DFT results

[r²SCAN ΔSCF on r²SCAN+rVV10 geometries] clean RuAl(110) slab, surface Ru atom (bonded to H, 6 Al and 4 Ru, and to Si of the adsorbate; 0.1 Å above the adsorbate-free surface's top heavy atom) beside reacted SiH2I2 (split into SiH (on Ru), H (on Ru), I (on Ru) and I (on Al and Ru)), θ = 1.00 nm⁻² (remark: its lab check passed, but had no case like this; other products may be lower): Ru 3d5/2 CLS relative to the substrate component = 0.39 eV, initial-state component of the Ru 3d5/2 binding energy shift with respect to the substrate line = 0.28 eV, Ru 3d5/2 XPS shift due to final-state effects, measured from the substrate's own peak = 0.11 eV